* C3 In1 Y3 in Pmma: r²SCAN unscreened intraband plasma energy 3.43 eV, minimum Drude plasma frequency over polarization directions 2.25 eV, lowest plasmon energy 14.28 eV, α$_s$ (opaque sample) 55 %, visible transmittance T$_{vis}$ at a film thickness of 10 nm 42 %, spectral extent of optical hyperbolicity 0.00 eV
* Ag2 Mg1 Pd5 in I4/mmm: r²SCAN unscreened intraband plasma energy 4.91 eV, minimum Drude plasma frequency over polarization directions 4.31 eV, plasmonic quality factor −ε$_1$/ε$_2$ at 633 nm 0.52, α$_s$ (opaque sample) 33 %, visible transmittance T$_{vis}$ at a film thickness of 10 nm 27 %, spectral extent of optical hyperbolicity 0.00 eV
* Ru5 Si1 V2 in Pbam: r²SCAN unscreened intraband plasma energy 2.84 eV, minimum Drude plasma frequency over polarization directions 2.41 eV, lowest plasmon energy 17.66 eV, α$_s$ (opaque sample) 36 %, visible transmittance T$_{vis}$ at a film thickness of 10 nm 8 %, spectral extent of optical hyperbolicity 0.00 eV
* Ca1 Mg3 Rh2 in P6/mmm: r²SCAN unscreened intraband plasma energy 4.08 eV, minimum Drude plasma frequency over polarization directions 3.00 eV, lowest plasmon energy 6.46 eV, plasmonic quality factor −ε$_1$/ε$_2$ at 633 nm 0.28, α$_s$ (opaque sample) 39 %, visible transmittance T$_{vis}$ at a film thickness of 10 nm 35 %
* Cu4 Sc1 Te4 in I-42m: r²SCAN unscreened intraband plasma energy 2.56 eV, lowest plasmon energy 15.13 eV, α$_s$ (opaque sample) 69 %, visible transmittance T$_{vis}$ at a film thickness of 10 nm 53 %, spectral extent of optical hyperbolicity 0.00 eV, average interband contribution to Im(ε) in the 800–2500 nm range 3.0
* Al3 Ca1 Mg9 in C2/m: r²SCAN unscreened intraband plasma energy 4.91 eV, minimum Drude plasma frequency over polarization directions 4.50 eV, lowest plasmon energy 11.67 eV, plasmonic quality factor −ε$_1$/ε$_2$ at 633 nm 1.4, α$_s$ (opaque sample) 19 %, visible transmittance T$_{vis}$ at a film thickness of 10 nm 19 %
* Au2 Ca1 Sr2 in P4/mbm: r²SCAN unscreened intraband plasma energy 2.95 eV, lowest plasmon energy 8.09 eV, plasmonic quality factor −ε$_1$/ε$_2$ at 633 nm 1.0, α$_s$ (opaque sample) 34 %, visible transmittance T$_{vis}$ at a film thickness of 10 nm 48 %, spectral extent of optical hyperbolicity 0.00 eV
* Ag1 O3 Pt1 in Fd-3m: r²SCAN unscreened intraband plasma energy 1.54 eV, lowest plasmon energy 6.20 eV, α$_s$ (opaque sample) 72 %, visible transmittance T$_{vis}$ at a film thickness of 10 nm 80 %, average interband contribution to Im(ε) in the 800–2500 nm range 6.7
* In7Ga3Sn2 in P2/m: r²SCAN unscreened intraband plasma energy 5.42 eV, minimum Drude plasma frequency over polarization directions 4.66 eV, lowest plasmon energy 11.87 eV, plasmonic quality factor −ε$_1$/ε$_2$ at 633 nm 1.0, α$_s$ (opaque sample) 19 %, visible transmittance T$_{vis}$ at a film thickness of 10 nm 13 %
* Au3 Bi1 Ca2 in P6/mmm: r²SCAN unscreened intraband plasma energy 4.58 eV, minimum Drude plasma frequency over polarization directions 3.93 eV, lowest plasmon energy 2.00 eV, transparency bandwidth above the plasmon resonance 0.00 eV, plasmonic quality factor −ε$_1$/ε$_2$ at 633 nm 0.29, α$_s$ (opaque sample) 43 %
* Cr1 Mo2 W6 in Fmmm: r²SCAN unscreened intraband plasma energy 6.88 eV, minimum Drude plasma frequency over polarization directions 6.59 eV, lowest plasmon energy 10.71 eV, α$_s$ (opaque sample) 37 %, visible transmittance T$_{vis}$ at a film thickness of 10 nm 16 %, spectral extent of optical hyperbolicity 0.00 eV
* Au1 Cu1 In1 in Imma: r²SCAN unscreened intraband plasma energy 6.69 eV, minimum Drude plasma frequency over polarization directions 6.19 eV, lowest plasmon energy 11.52 eV, plasmonic quality factor −ε$_1$/ε$_2$ at 633 nm 0.69, α$_s$ (opaque sample) 27 %, visible transmittance T$_{vis}$ at a film thickness of 10 nm 23 %
* Ag1 La2 Zn5 in Cmcm: r²SCAN unscreened intraband plasma energy 3.15 eV, minimum Drude plasma frequency over polarization directions 2.22 eV, lowest plasmon energy 12.03 eV, plasmonic quality factor −ε$_1$/ε$_2$ at 633 nm 0.40, α$_s$ (opaque sample) 35 %, visible transmittance T$_{vis}$ at a film thickness of 10 nm 27 %
* C1 Se3 Ti3 in P2$_1$/m: r²SCAN unscreened intraband plasma energy 1.78 eV, minimum Drude plasma frequency over polarization directions 0.51 eV, lowest plasmon energy 20.60 eV, α$_s$ (opaque sample) 56 %, visible transmittance T$_{vis}$ at a film thickness of 10 nm 36 %, spectral extent of optical hyperbolicity 0.36 eV
* Ba1 Ga2 Pd1 Pt1 in P4/nmm: r²SCAN unscreened intraband plasma energy 4.50 eV, minimum Drude plasma frequency over polarization directions 2.65 eV, lowest plasmon energy 11.75 eV, plasmonic quality factor −ε$_1$/ε$_2$ at 633 nm 0.60, α$_s$ (opaque sample) 36 %, visible transmittance T$_{vis}$ at a film thickness of 10 nm 35 %
* In5 La2 Pd4 in Fmmm: r²SCAN unscreened intraband plasma energy 3.53 eV, minimum Drude plasma frequency over polarization directions 2.64 eV, lowest plasmon energy 11.50 eV, plasmonic quality factor −ε$_1$/ε$_2$ at 633 nm 0.30, α$_s$ (opaque sample) 42 %, visible transmittance T$_{vis}$ at a film thickness of 10 nm 34 %
* Cu3 Si1 Zn2 in P6$_3$/mmc: r²SCAN unscreened intraband plasma energy 6.02 eV, minimum Drude plasma frequency over polarization directions 5.57 eV, lowest plasmon energy 16.26 eV, plasmonic quality factor −ε$_1$/ε$_2$ at 633 nm 0.13, α$_s$ (opaque sample) 34 %, visible transmittance T$_{vis}$ at a film thickness of 10 nm 12 %
* Al1 Ga8 Zn5 in I-4: r²SCAN unscreened intraband plasma energy 5.18 eV, minimum Drude plasma frequency over polarization directions 5.05 eV, lowest plasmon energy 13.60 eV, plasmonic quality factor −ε$_1$/ε$_2$ at 633 nm 0.92, α$_s$ (opaque sample) 20 %, visible transmittance T$_{vis}$ at a film thickness of 10 nm 8 %
* B3 Ge2 Ni8 in Pmmn: r²SCAN unscreened intraband plasma energy 2.84 eV, minimum Drude plasma frequency over polarization directions 2.62 eV, lowest plasmon energy 22.03 eV, plasmonic quality factor −ε$_1$/ε$_2$ at 633 nm 0.09, α$_s$ (opaque sample) 42 %, visible transmittance T$_{vis}$ at a film thickness of 10 nm 22 %
* Au4 Mg5 in P6$_3$/mcm: r²SCAN unscreened intraband plasma energy 5.92 eV, minimum Drude plasma frequency over polarization directions 5.67 eV, lowest plasmon energy 8.95 eV, plasmonic quality factor −ε$_1$/ε$_2$ at 633 nm 1.8, α$_s$ (opaque sample) 17 %, visible transmittance T$_{vis}$ at a film thickness of 10 nm 26 %
* Nb14 Sn1 Ti1 in P4/mmm: r²SCAN unscreened intraband plasma energy 5.06 eV, lowest plasmon energy 11.07 eV, plasmonic quality factor −ε$_1$/ε$_2$ at 633 nm 0.40, α$_s$ (opaque sample) 33 %, visible transmittance T$_{vis}$ at a film thickness of 10 nm 23 %, spectral extent of optical hyperbolicity 0.00 eV
* Zn2Ga10Sn in Fmmm: r²SCAN unscreened intraband plasma energy 7.80 eV, minimum Drude plasma frequency over polarization directions 7.10 eV, lowest plasmon energy 13.58 eV, plasmonic quality factor −ε$_1$/ε$_2$ at 633 nm 2.3, α$_s$ (opaque sample) 10 %, visible transmittance T$_{vis}$ at a film thickness of 10 nm 9 %
* Ba1 Bi3 Zn1 in Pmn2$_1$: r2SCAN+rVV10 unscreened intraband plasma energy 3.41 eV, minimum Drude plasma frequency over polarization directions 2.78 eV, lowest plasmon energy 10.76 eV, plasmonic quality factor −ε$_1$/ε$_2$ at 633 nm 0.16, α$_s$ (opaque sample) 42 %, visible transmittance T$_{vis}$ at a film thickness of 10 nm 28 %
* Al7 Cu4 Y3 in C2/m: r²SCAN unscreened intraband plasma energy 3.51 eV, minimum Drude plasma frequency over polarization directions 3.17 eV, lowest plasmon energy 14.60 eV, plasmonic quality factor −ε$_1$/ε$_2$ at 633 nm 0.24, α$_s$ (opaque sample) 40 %, visible transmittance T$_{vis}$ at a film thickness of 10 nm 26 %
* NiPdGa in P4/nmm: r²SCAN unscreened intraband plasma energy 5.32 eV, minimum Drude plasma frequency over polarization directions 5.01 eV, lowest plasmon energy 16.89 eV, plasmonic quality factor −ε$_1$/ε$_2$ at 633 nm 0.15, α$_s$ (opaque sample) 43 %, visible transmittance T$_{vis}$ at a film thickness of 10 nm 29 %
* La4AsTe2Se in P2/m: r2SCAN+rVV10 unscreened intraband plasma energy 3.09 eV, minimum Drude plasma frequency over polarization directions 2.61 eV, lowest plasmon energy 1.69 eV, transparency bandwidth above the plasmon resonance 0.00 eV, α$_s$ (opaque sample) 57 %, visible transmittance T$_{vis}$ at a film thickness of 10 nm 71 %
* Ge1 Rh5 Sc2 Si2 in P4/mbm: r²SCAN unscreened intraband plasma energy 4.03 eV, minimum Drude plasma frequency over polarization directions 2.19 eV, lowest plasmon energy 18.97 eV, α$_s$ (opaque sample) 47 %, visible transmittance T$_{vis}$ at a film thickness of 10 nm 27 %, spectral extent of optical hyperbolicity 0.00 eV
* Ag2 Ga1 Ge1 Sr1 in Imm2: r²SCAN unscreened intraband plasma energy 4.66 eV, minimum Drude plasma frequency over polarization directions 3.93 eV, lowest plasmon energy 11.35 eV, α$_s$ (opaque sample) 45 %, visible transmittance T$_{vis}$ at a film thickness of 10 nm 21 %, spectral extent of optical hyperbolicity 0.00 eV
* C2 S1 Ti3 in P6$_3$/mmc: r²SCAN unscreened intraband plasma energy 2.50 eV, minimum Drude plasma frequency over polarization directions 2.26 eV, lowest plasmon energy 22.44 eV, α$_s$ (opaque sample) 48 %, visible transmittance T$_{vis}$ at a film thickness of 10 nm 33 %, spectral extent of optical hyperbolicity 0.00 eV
* In1 Ir5 Ti4 in P4/mmm: r²SCAN unscreened intraband plasma energy 4.70 eV, minimum Drude plasma frequency over polarization directions 1.17 eV, lowest plasmon energy 12.51 eV, α$_s$ (opaque sample) 44 %, visible transmittance T$_{vis}$ at a film thickness of 10 nm 20 %, spectral extent of optical hyperbolicity 0.00 eV
* Ni1 Pd1 Sn1 Zr1 in F-43m: r²SCAN unscreened intraband plasma energy 3.99 eV, lowest plasmon energy 14.55 eV, α$_s$ (opaque sample) 51 %, visible transmittance T$_{vis}$ at a film thickness of 10 nm 27 %, average interband contribution to Im(ε) in the 800–2500 nm range 21
* Ir6 Si4 Zr1 in P-6m2: r²SCAN unscreened intraband plasma energy 2.57 eV, minimum Drude plasma frequency over polarization directions 2.35 eV, α$_s$ (opaque sample) 51 %, visible transmittance T$_{vis}$ at a film thickness of 10 nm 22 %, average interband contribution to Im(ε) in the 800–2500 nm range 23